DFT results

When water-induced Si–O bond scission in aqueous SiF₃-OSiF₃ (a molecular model of SiO₂) (associative route in pure H₂O, 3 explicit waters in addition to the reactants) is calculated with ωB97M-V/SMD//B3LYP-D4 (remark: this method missed its lab check), the electronic energy of the post-reaction complex with respect to the separated reactants is -60.0 kJ mol⁻¹.

We ran ωB97M-V/SMD//B3LYP-D4 on the aqueous cleavage of the Si-Si bond of SiH(OH)-SiH2 in the ring SiH(OH)(SiH2)3 (a cluster model of amorphous silicon) by HF2⁻ (plus 3 explicit H2O, etchant conc. 1 M, proceeding associatively) (remark: this method missed its lab check) and found that its electronic energy of the post-reaction complex with respect to the separated reactants is -212.9 kJ mol⁻¹.